Simulation summary

At the r2SCANh level, MnGa7Al24N32 in #8 shows an E_form of -1.4 eV/atom.